First-principles data

Q: What does r2SCAN+rVV10 give for orthorhombic ammonium aluminium borohydride (NH4Al(BH4)4) (space group No. 70)?
A: The E_f is -0.2 eV/atom.

Q: What does DFT-r2SCAN give for LaYPt4In2 (space group P-6m2)?
A: The reflectance at a wavelength of 450 nm is 43 %, the reflectance at a wavelength of 550 nm is 46 %, the reflectance at a wavelength of 633 nm is 54 % and the reflectance at a wavelength of 650 nm is 56 %.

Q: What does r2SCAN+U give for Ra2CuO3 (space group Immm)?
A: The absolute value of the spin moment μ_S at the Cu site (SOC included) is 0.48 μ_B.

Q: What does r2SCAN+rVV10 give for Ba3Sr2LaTe6 (space group C2/m)?
A: The single-crystal elastic constant C44 is 41.1 GPa, the single-crystal elastic constant C55 is 18.0 GPa, the single-crystal elastic constant C66 is 15.0 GPa, the single-crystal elastic constant C15 is 11.3 GPa, the single-crystal elastic constant C25 is -6.7 GPa and the single-crystal elastic constant C35 is -5.8 GPa.